formula & symmetry & theory & result \\
\hline
GdAg2Zn3 & P6/mmm & r2SCAN & ε$_{2}$^inter(3 eV) 11; ε$_{2}$^inter(5 eV) 7.0 \\
YRuIrGa$_{2}$ & I-4m2 & r2SCAN & resistivity–mean free path product along the worst axis 62.7 ×10⁻¹⁶ Ω m² \\
Co$_{3}$Ni & C2/m & r2SCAN & relative change in magnetic moment per unit volumetric strain, (dM/M)/(dV/V) 0.51; bulk modulus of elasticity 216 GPa \\
Ti2Ir2Cu2GaAl & P-4m2 & r2SCAN & average partial charge on titanium by Bader partitioning 1.49 e; average partial charge on iridium by Bader partitioning -2.28 e; average partial charge on copper by Bader partitioning -0.34 e; average partial charge on gallium by Bader partitioning 0.34 e; average partial charge on aluminum by Bader partitioning 1.91 e \\